CaSnTi2O6 [Pmm2] was studied in MACE-MPA-0 (machine-learned potential), where its E_form equals -2.9 eV/atom.